DFT results

With BLYP, we obtain for chromium gallium carbide (P63/mmc, No. 194) an elastic constant C33 of 258 GPa, an elastic constant C44 of 94.8 GPa and an elastic constant C66 of 90.8 GPa.